MnP-type platinum monogermanide was studied in LAK, where its density of states within about 0.4 eV of the Fermi level equals 0.235 states/eV per atom.
TiCo$_2$Ni [No. 123] was studied in MACE-MPA-0 (machine-learned potential), where its volume equals 11.8 Å³/atom.
ordered InGa$_{0.5}$Al$_{0.5}$O$_3$ [No. 187] (+3% biaxial strain in the (11-20) plane, other dimensions held) was studied in HSE06@PBE, where its calculated smallest direct gap equals 2.926 eV.
TaNb$_2$C$_3$ [No. 12] was studied in PET-OMat-S (machine-learned potential), where its bulk modulus equals 285 GPa.
In6AlN3Sb4 [Cm] (at 0.5 GPa) was studied in GGA-PBEsol, where its density of states within about 0.4 eV of the Fermi level equals 0.251 states/eV per atom.
Sr2CP2Cl2 [C2/m] (-3% biaxial strain in the (001) plane) was studied in PW91, where its volume equals 26.8 Å³/atom.
Within DFT-LDA, a 2D slab of lead(II) selenide (PbSe) (-0.5% uniaxial strain in its plane, at right angles to a shortest lattice vector) is found to have an ionization potential of 4.58 eV.
alpha-aluminium arsenate was studied in GGA-PBEsol, where its electron effective mass equals 0.50 m_e.